Calculated properties

formula	functional	remark	result
BaS(100) [Fm-3m] on top of BaHBr(001) [P4/nmm]	r²SCAN+rVV10	-	work of separation (WoS) 0.506 J/m²; shortest interatomic distance across the interface 3.16 Å; potential step due to the interface dipole -1.04 eV
Ta2N(10-10) [P-31m] on top of AlGaN2(100) [Pmc2_1] [wurtzite (11-20)]	r²SCAN+rVV10	this method failed a lab check: work of separation	work of separation (WoS) 3.75 J/m²
AlxGa1−xN (x = 0.1875)/AlxGa1−xN (x = 0.5625) interface, coherently strained to (10−10)-oriented Al0.1875Ga0.8125N	HSE06 + SOC	this method failed a lab check: barrier for holes	valence band lineup (Al0.1875Ga0.8125N measured from Al0.5625Ga0.4375N) 0.241 eV
Ca3BiN(110) [Pm-3m] on top of CdS(11-20) [P6_3mc]	r²SCAN+rVV10	-	work of separation (WoS) 1.01 J/m²; shortest interatomic distance across the interface 2.19 Å; potential step due to the interface dipole -2.37 eV